{"compound": "amorphous InGaZnO4", "system": "Ga atom (bonded to 5 O; 3.96 Å from the defect) at interstitial H (charge +1; as a hydroxyl; nearest metals In at 2.5 Å, Ga at 2.6 Å, Ga at 2.7 Å, Zn at 2.7 Å and In at 3.0 Å)", "method": "HSE06 on r2SCAN geometries", "remark": "such values missed their lab check; a learned potential made the glass", "gallium-71 quadrupolar coupling C_Q [MHz]": -11.1}